Simulation summary

α-quartz germanium(IV) oxide [P3<sub>1</sub>21], Bi replacing Ge; DFT (r2SCAN); Bader charge on Bi for defect charge state q = +1 2.53 e; Bader charge on Bi for defect charge state q = 0 2.21 e; Bader charge on Bi for defect charge state q = -1 2.01 e